Computed values

PBEsol on HSE06 geometries gives aluminum-site titanium (Ti_Al) in wurtzite AlN (charge -1, spin 1, about C3v symmetry, nucleus: Al with 4 N at 1.84 to 1.92 Å, 3.22 Å from the atom with the most spin, mean of 3 alike) (remark: the isotropic part lacks core polarization) an isotropic ²⁷Al hyperfine coupling a of 3.75 MHz and an axial ²⁷Al hyperfine coupling b (A∥ = a + 2b) of -0.26 MHz.

PBEsol on HSE06 geometries predicts that the lanthanum-zirconium pair (La_Al–Zr_Al) in corundum (Al2O3) (charge +2, spin 1/2, about C1 symmetry, nucleus: Al with 6 O at 1.77 to 2.24 Å, 2.24 Å from the atom with the most spin) (remark: the isotropic part lacks core polarization) has an isotropic ²⁷Al hyperfine coupling a of -11.8 MHz and an axial ²⁷Al hyperfine coupling b (A∥ = a + 2b) of -0.01 MHz.